Computed values

the gas-phase dissociation ZrCl3(NHMe) → ZrCl2(NHMe) + Cl was studied in PBE0-D3(BJ)//ωB97X-D3(BJ) (remark: not checked against measurements), where its bond dissociation energy at 0 K equals 4.95 eV.

Co(CO)(NO)(PH$_3$) → Co(CO)(NO) + PH$_3$ (gas phase) was studied in CCSD(T)//ωB97X-D3(BJ) (remark: not checked against measurements; some of this molecule's thresholds have a large triples correction), where its bond dissociation energy at 0 K equals 1.40 eV.

the vapor-phase elimination of atomic H from GeHBr$_2$ to give GeBr$_2$ was studied in PBE0-D3(BJ)//ωB97X-D3(BJ) (remark: not checked against measurements), where its bond dissociation energy at 0 K equals 1.35 eV.

the gas-phase dissociation MgH(NHMe) → MgH + NHMe was studied in PBE0-D3(BJ)//ωB97X-D3(BJ) (remark: not checked against measurements), where its bond dissociation energy at 0 K equals 2.97 eV.

Within PBE0-D3(BJ)//ωB97X-D3(BJ), SiH$_2$(NSi$_2$H$_6$) → SiH$_2$ + NSi$_2$H$_6$ (gas phase) (remark: not checked against measurements) is found to have a bond dissociation energy at 0 K of 3.81 eV.

the gas-phase dissociation Ti(NEtMe) → Ti + NEtMe was studied in CCSD(T)//ωB97X-D3(BJ) (remark: not checked against measurements; a ground state's spin is unsure), where its bond dissociation energy at 0 K equals 2.83 eV.

Within PBE0-D3(BJ)//ωB97X-D3(BJ), FeH$_2$(CO) → FeH$_2$ + CO (gas phase) (remark: not checked against measurements; a ground state's spin is unsure) is found to have a bond dissociation energy at 0 K of 0.51 eV.

Within B2GP-PLYP-D3(BJ)//ωB97X-D3(BJ), the vapor-phase elimination of atomic O from NO$_2$ to give NO (remark: not checked against measurements) is found to have a bond dissociation energy at 0 K of 3.11 eV.

Within B2GP-PLYP-D3(BJ)//ωB97X-D3(BJ), the gas-phase dissociation NsBu2 → CH3CH2CH(CH3)NC(CH3)CH2CH3 + H (parent molecule: di-sec-butylaminyl radical) (remark: not checked against measurements) is found to have a bond dissociation energy at 0 K of 1.14 eV.

Within ωB97M-V//ωB97X-D3(BJ), the gas-phase dissociation GaBr3(NHMe2) → GaBr2(NHMe2) + Br (remark: not checked against measurements) is found to have a bond dissociation energy at 0 K of 3.81 eV.

the vapor-phase elimination of atomic F from NbF$_5$(AsH$_3$) to give NbF$_4$(AsH$_3$) was studied in r2SCAN-D4//ωB97X-D3(BJ) (remark: not checked against measurements), where its bond dissociation energy at 0 K equals 5.56 eV.

Within CCSD(T)//ωB97X-D3(BJ), the vapor-phase elimination of atomic F from AuF$_3$ to give AuF$_2$ (remark: not checked against measurements) is found to have a bond dissociation energy at 0 K of 1.90 eV.

Within r2SCAN-D4//ωB97X-D3(BJ), the gas-phase dissociation HfCl3(OPh) → HfCl3 + OPh (remark: not checked against measurements) is found to have a bond dissociation energy at 0 K of 4.45 eV.

the gas-phase dissociation MoO2Cl(OEt) → MoO2(OEt) + Cl was studied in CCSD(T)//ωB97X-D3(BJ) (remark: not checked against measurements; some of this molecule's thresholds have a large triples correction), where its bond dissociation energy at 0 K equals 4.28 eV.

Within PBE0-D3(BJ)//ωB97X-D3(BJ), the gas-phase dissociation Cu(OAc)2 → Cu(OAc) + OAc (remark: not checked against measurements) is found to have a bond dissociation energy at 0 K of 3.60 eV.

BH$_3$(PH$_3$) → BH$_3$ + PH$_3$ (gas phase) was studied in B2GP-PLYP-D3(BJ)//ωB97X-D3(BJ) (remark: not checked against measurements), where its bond dissociation energy at 0 K equals 0.90 eV.

the gas-phase dissociation IrCp(PMe3) → IrCp + PMe3 was studied in ωB97M-V//ωB97X-D3(BJ) (remark: not checked against measurements), where its bond dissociation energy at 0 K equals 2.85 eV.

the gas-phase dissociation Co(C2Me2)(CO)(NO) → Co(CO)(NO) + MeC≡CMe (C2Me2: 2-butyne) was studied in ωB97M-V//ωB97X-D3(BJ) (remark: not checked against measurements; spin-contaminated), where its bond dissociation energy at 0 K equals 1.53 eV.

the gas-phase dissociation AlMe(iPr) → AlMe + iPr was studied in ωB97M-V//ωB97X-D3(BJ) (remark: not checked against measurements), where its bond dissociation energy at 0 K equals 1.29 eV.

Within r2SCAN-D4//ωB97X-D3(BJ), Si$_2$HCl$_5$ → SiCl$_3$ + SiHCl$_2$ (gas phase) (parent molecule: pentachlorodisilane) (remark: not checked against measurements) is found to have a bond dissociation energy at 0 K of 2.98 eV.

Within PBE0-D3(BJ)//ωB97X-D3(BJ), the gas-phase dissociation Mo(CO)4(N2) → Mo(CO)4 + N2 (remark: not checked against measurements) is found to have a bond dissociation energy at 0 K of 0.88 eV.

Within ωB97M-V//ωB97X-D3(BJ), the gas-phase dissociation Ru(O2CH)2 → Ru(O2CH) + O2CH (remark: not checked against measurements) is found to have a bond dissociation energy at 0 K of 4.49 eV.

the gas-phase dissociation InMeF → InF + CH3 was studied in ωB97M-V//ωB97X-D3(BJ) (remark: not checked against measurements), where its bond dissociation energy at 0 K equals 0.51 eV.

Within PBE0-D3(BJ)//ωB97X-D3(BJ), the vapor-phase elimination of atomic Cl from MoCl$_2$(CO)$_3$ to give MoCl(CO)$_3$ (remark: not checked against measurements; a ground state's spin is unsure) is found to have a bond dissociation energy at 0 K of 3.04 eV.

Within PBE0-D3(BJ)//ωB97X-D3(BJ), the vapor-phase elimination of atomic F from RuOF$_2$ to give RuOF (remark: not checked against measurements; a ground state's spin is unsure) is found to have a bond dissociation energy at 0 K of 4.18 eV.

Within PBE0-D3(BJ)//ωB97X-D3(BJ), GeCl$_2$(NH$_3$) → GeCl$_2$ + NH$_3$ (gas phase) (remark: not checked against measurements) is found to have a bond dissociation energy at 0 K of 0.89 eV.

Within PBE0-D3(BJ)//ωB97X-D3(BJ), the vapor-phase elimination of atomic Cl from MoCl$_3$I to give MoCl$_2$I (remark: not checked against measurements) is found to have a bond dissociation energy at 0 K of 3.48 eV.

the gas-phase dissociation MoCp2H2 → MoCp2H + H was studied in ωB97M-V//ωB97X-D3(BJ) (remark: not checked against measurements), where its bond dissociation energy at 0 K equals 2.77 eV.

the vapor-phase elimination of atomic F from CH$_2$F$_2$ to give CH$_2$F was studied in ωB97M-V//ωB97X-D3(BJ) (remark: not checked against measurements), where its bond dissociation energy at 0 K equals 5.10 eV.

Pt(CO)$_4$ → Pt(CO)$_3$ + CO (gas phase) was studied in ωB97M-V//ωB97X-D3(BJ) (remark: not checked against measurements), where its bond dissociation energy at 0 K equals 0.58 eV.

Within CCSD(T)//ωB97X-D3(BJ), the vapor-phase elimination of atomic Cl from OsOCl to give OsO (remark: not checked against measurements; some of this molecule's thresholds have a large triples correction; a ground state's spin is unsure; lacks the spin-orbit correction) is found to have a bond dissociation energy at 0 K of 4.40 eV.

the gas-phase dissociation Si(NH2)(OMe) → Si(NH2) + OCH3 was studied in PBE0-D3(BJ)//ωB97X-D3(BJ) (remark: not checked against measurements), where its bond dissociation energy at 0 K equals 4.35 eV.